Computed values

With RPBE//rev-vdW-DF2, we obtain for H2 dissociation (H2* → 2 H*) on Mo(110) with 2.7 preadsorbed CH2CHCH2 per nm² (1.12 nm² of surface per periodic cell) (remark: not checked against measurements) a reaction energy (each species adsorbed separately) of -0.99 eV.
With r2SCAN+rVV10, we obtain for the reaction Ru(EtCp)2 → C14H17Ru* + H* (by C-H scission; Ru(EtCp)2 = bis(ethylcyclopentadienyl)ruthenium) at a full inhibitor layer of methanesulfonic acid (bound by MeSO3H → CH3SO3* + ½ H2; 5.7 per nm²) on clean (0001) facet of Ru (cell footprint 1.57 nm²) (remark: not checked against measurements; includes a rearrangement of the surface; the inhibitors move aside, over an unknown barrier) a reaction energy (from the separated reactants to the adsorbed products) of 0.89 eV.